Calculated properties

When BH3 adsorbed on Ru(0001) precovered with 1.3 hfac per nm² (1.59 nm² cell, hfac: hexafluoroacetylacetonate) is calculated with RPBE//rev-vdW-DF2 (remark: the same calculation in rev-vdW-DF2 missed its lab check on clean surfaces), the binding energy to the surface (negative if bound) is -2.40 eV.
When IrF6 adsorbed on Ir(211) precovered with 7.3 NH per nm² (1.09 nm² cell) is calculated with RPBE//rev-vdW-DF2 (remark: the same calculation in rev-vdW-DF2 missed its lab check on clean surfaces; includes a transfer of charge that depends on the cell, and is probably overstated), the binding energy to the surface (negative if bound) is -2.12 eV.